Calculated properties

r2SCAN meta-GGA gives titania (TiO2) (C2/m) a bulk modulus K of 193 GPa. Experiment gives TiO2 (tetragonal) a bulk modulus of 206 GPa (293 K, polycrystal average from single-crystal data).